Calculated properties

MoOF₃ (Cm), temperature: 300 K by r2SCAN+U+rVV10 -> median group velocity of heat-carrying phonons along the direction of lowest thermal conductivity 1.5 km/s, median lifetime of the phonons responsible for heat conduction along the hardest heat-flow direction 5.3 ps
CdGa₄As₄S (R3m), temperature: 600 K by DFT-r2SCAN -> median v_g (heat carriers, highest-κ direction) 1.8 km/s, τ_median of heat carriers along the axis of largest κ 12 ps
berthierite (FeSb₂S₄) (Pnma), temperature: 300 K by DFT-r2SCAN -> median group velocity of heat-carrying phonons along the direction of lowest thermal conductivity 1.4 km/s, median lifetime of the phonons responsible for heat conduction along the hardest heat-flow direction 28 ps
HfSnS₃ (Pnma), temperature: 300 K by r2SCAN+rVV10 -> median group velocity of heat-carrying phonons along the direction of lowest thermal conductivity 1.1 km/s, median lifetime of the phonons responsible for heat conduction along the hardest heat-flow direction 24 ps
KLiMn₂Si₄O₁₂ (C2/m), temperature: 600 K by r2SCAN+U -> median v_g (heat carriers, highest-κ direction) 3.4 km/s, τ_median of heat carriers along the axis of largest κ 0.55 ps
Ca₂Ge₇O₁₆ (P4̄b2), temperature: 300 K by DFT-r2SCAN -> median group velocity of heat-carrying phonons along the direction of lowest thermal conductivity 1.4 km/s, median lifetime of the phonons responsible for heat conduction along the hardest heat-flow direction 5.3 ps
ramsdellite-type TiO₂, temperature: 300 K by DFT-r2SCAN -> median group velocity of heat-carrying phonons along the direction of lowest thermal conductivity 2.3 km/s, median lifetime of the phonons responsible for heat conduction along the hardest heat-flow direction 5.2 ps
ZnB2O4 (C2/c), at 600 K by DFT-r2SCAN -> median group velocity of heat-carrying phonons along the direction of lowest thermal conductivity 2.1 km/s, median lifetime of the phonons responsible for heat conduction along the hardest heat-flow direction 1.2 ps
Ca₃In₂P₄ (Pnnm), temperature: 300 K by DFT-r2SCAN -> median v_g (heat carriers, highest-κ direction) 2.5 km/s, τ_median of heat carriers along the axis of largest κ 8.0 ps
Na₅PaS₅ (C2/m), temperature: 300 K by DFT-r2SCAN -> median group velocity of heat-carrying phonons along the direction of lowest thermal conductivity 1.4 km/s, median lifetime of the phonons responsible for heat conduction along the hardest heat-flow direction 9.4 ps
Sr₃In₂As₄ (Pnnm), temperature: 600 K by r2SCAN+rVV10 -> median group velocity of heat-carrying phonons along the direction of lowest thermal conductivity 1.4 km/s, median lifetime of the phonons responsible for heat conduction along the hardest heat-flow direction 6.1 ps
CuGeF₆ (P1̄), temperature: 600 K by DFT-r2SCAN -> median v_g (heat carriers, highest-κ direction) 2.2 km/s, τ_median of heat carriers along the axis of largest κ 2.0 ps
CsAgUTe3 (Cmcm), at 300 K by r2SCAN+rVV10 -> median group velocity of heat-carrying phonons along the direction of lowest thermal conductivity 0.71 km/s, median lifetime of the phonons responsible for heat conduction along the hardest heat-flow direction 17 ps
InSnTe (R3̄m), temperature: 600 K by r2SCAN+rVV10 -> median group velocity of heat-carrying phonons along the direction of lowest thermal conductivity 1.1 km/s, median lifetime of the phonons responsible for heat conduction along the hardest heat-flow direction 58 ps
ZrTeO₅ (C2/c), temperature: 600 K by DFT-r2SCAN -> median group velocity of heat-carrying phonons along the direction of lowest thermal conductivity 2.7 km/s, median lifetime of the phonons responsible for heat conduction along the hardest heat-flow direction 2.9 ps
HP-clinoenstatite MgSiO₃, temperature: 600 K by DFT-r2SCAN -> median v_g (heat carriers, highest-κ direction) 4.0 km/s, τ_median of heat carriers along the axis of largest κ 2.4 ps